Computed values

| crystal | method | remark | stretched N-H bond length in the TS geometry (bond breaking) [angstrom] | abs(ν_imag) at the TS, rigid slab [cm⁻¹] | q_Bader(ads) at the TS [e] | ZPVE correction to the forward barrier height [eV] |
|---|---|---|---|---|---|---|
| surface reaction Hf(NH3)Cl_ads → Hf(NH2)Cl_ads + H_ads on HfN(100), Hf/N termination | rev-vdW-DF2 | the barrier may be too low, as DFT didn't follow the whole path | 1.28 | 1160 | -0.14 | -0.18 |